the gas-phase reaction AgCl(OH2) → AgCl + H2O | ωB97M(2)//PBE0-D3(BJ) (remark: not checked against measurements) | bond strength as the dissociation enthalpy at T = 298 K 76.4 kJ/mol